Compound; Symmetry; Theory; Bulk elastic modulus [GPa]
ordered In0.5Al0.5Te; Cc; PBEsol; 23